{"formula": "triclinic C10H8Cl3N3OS", "sg": "P-1", "xc": "r²SCAN+rVV10", "hole eff. mass (a direction) [mₑ]": 2.7, "effective mass of holes at an angle of 13° to [01−1] [mₑ]": 26}
{"formula": "monoclinic Rb3TbEr2S6", "sg": "C2/m", "xc": "r²SCAN+rVV10", "m*_h,b [mₑ]": 0.64, "hole eff. mass (a direction) [mₑ]": 0.64, "hole effective mass perpendicular to the ab plane [mₑ]": 4.5}